Calculated properties

We ran DFT (PBE) on orthorhombic PZT 50/50 (Amm2) (remark: doubtful) and found that its lattice constant c is 8.883 Å.
When rhombohedral silver antimonate (R-3c) is calculated with DFT (PBE) (remark: doubtful), the lattice constant c is 13.81 Å.
We ran PBE+D3(BJ) on rhombohedral phosphorus triiodide (R-3) (remark: doubtful) and found that its lattice constant c is 20.17 Å, its mean distance to the nearest neighbour is 2.572 Å and its mean distance from P to its 3 nearest neighbours is 2.572 Å.
When N substituting for O (10-fold site) in HfZrO4 (P-4m2) (12.5% N) is calculated with DFT-LDA, the lattice constant c is 5.095 Å, the mean distance from the doped site to its 10 nearest neighbours is 2.501 Å and the change in volume per atom is 2.945 %.
When Pt substituting for Ag (site 3 of 4) in AuAg9In2 (P4/mmm) (11.1% Pt) is calculated with DFT (PBEsol), the lattice constant c is 12.18 Å, the mean distance from the doped site to its 12 nearest neighbours is 2.883 Å and the change in volume per atom is -1.455 %.
We ran PBE+D3(BJ) on TiF4 (I4/mmm) (remark: doubtful) and found that its lattice constant c is 8.283 Å.
When a substitutional Ge impurity at the In site (Ge_In) (next to 1 In and 3 Te) in trigonal In3GaTeSe3 (P3m1) (1 in 12) is calculated with PBE+D3(BJ) (remark: doubtful), the lattice constant c is 16.61 Å.
We ran DFT (PBEsol) on a substitutional Al impurity at the Zn site (Al_Zn) (site 2 of 3) in 6H-zinc sulfide (P63mc) (1 in 18) (remark: doubtful) and found that its lattice constant c is 18.65 Å.
We ran DFT (PBE) on F substituting for O in SrCu2O2 (I41/amd) (12.5% F) and found that its lattice constant c is 10.20 Å, its mean distance from the doped site to its 2 nearest neighbours is 2.496 Å and its change in volume per atom is 2.127 %.
We ran DFT (PBEsol) on tetragonal lead titanate (P4mm) (remark: doubtful) and found that its lattice constant c is 4.189 Å. In experiments on it, a = 3.9, c = 4.142 Å (tetragonal perovskite, 298 K, X-ray powder diffraction).
We ran DFT (PBEsol) on As substituting for O (next to 2 Si) in GeSi3O8 (P-4) (1 in 16) and found that its lattice constant c is 7.517 Å, its mean distance from the doped site to its 2 nearest neighbours is 2.325 Å and its change in volume per atom is 5.200 %.
When a substitutional Sr impurity at the Rb site (Sr_Rb) in rhombohedral RbO3Cl (R3m) (25% Sr) is calculated with DFT (PBE) (remark: doubtful), the lattice constant c is 9.728 Å and the change in volume per atom is -4.233 %.
We ran DFT (PBEsol) on a substitutional Cl impurity at the Se site (Cl_Se) in chalcopyrite copper gallium diselenide (25% Cl) and found that its lattice constant c is 11.06 Å, its mean distance from the doped site to its 4 nearest neighbours is 2.632 Å and its change in volume per atom is -2.229 %.
We ran DFT (PBE) on a substitutional Hg impurity at the Li site (Hg_Li) in rhombohedral lithium gallium telluride (R3m) (25% Hg) (remark: doubtful) and found that its lattice constant c is 21.83 Å.
We ran DFT (PBEsol) on Si substituting for P (next to 2 Ga and 2 In) in InGa2P3 (I-4m2) (16.7% Si) and found that its lattice constant c is 17.24 Å, its mean distance from the doped site to its 4 nearest neighbours is 2.473 Å and its change in volume per atom is 1.076 %.
When hcp zinc (P63/mmc) is calculated with DFT (PBEsol) (remark: doubtful), the lattice constant c is 4.825 Å. In experiments on it, a = 2.665, c = 4.947 Å (hcp, 298 K).